When LiCs2SbI6 (#225) (at 3 gigapascals) is calculated with PET-OMAD-S (machine-learned potential), the mean atomic volume is 35.7 Å³ per atom.